We ran DFT-r2SCAN on PbSn2Te3 in Immm, No. 71 and found that its cell volume per atom is 33.2 A^3/atom. We ran DFT-PBEsol on AuTaZn4 in P6/mmm, No. 191 and found that its bulk resistivity at room temperature is 24.5 μΩ·cm. When AuMg3Si2Y3 in P-62m, No. 189 is calculated with HSEsol, the density of states N(E) averaged over approximately EF ± 0.2 eV is 0.199 states/eV per atom. When Ge2STe3 in Cm (+1.6% biaxial strain in the (001) plane, other dimensions held) is calculated with rVV10 (remark: doubtful: a control may not isolate what it is meant to, or may not be quite as described; without LO-TO splitting), the highest-frequency Γ mode without LO–TO splitting is 338 1/cm.